Computed values

Task: estimate the r2SCAN + spin-orbit coupling result for holes in Be(OH)2 (space group P212121).
Answer: Seebeck coefficient at 300 K (doping 1e+18 per cm³) 688 μV/K, Seebeck coefficient at 300 K (doping 1e+19 per cm³) 491 μV/K, Seebeck coefficient at 300 K (doping 1e+20 per cm³) 305 μV/K and Seebeck coefficient at 300 K (doping 1e+21 per cm³) 164 μV/K

Q: What does HSE06 + spin-orbit coupling give for CB electrons in Sr₂As₆O₁₁ (space group P1)?
A: The Seebeck coefficient at 300 K (doping 1e+18 per cm³) is -633 μV/K, the Seebeck coefficient at 300 K (doping 1e+19 per cm³) is -435 μV/K, the Seebeck coefficient at 300 K (doping 1e+20 per cm³) is -241 μV/K and the Seebeck coefficient at 300 K (doping 1e+21 per cm³) is -69 μV/K.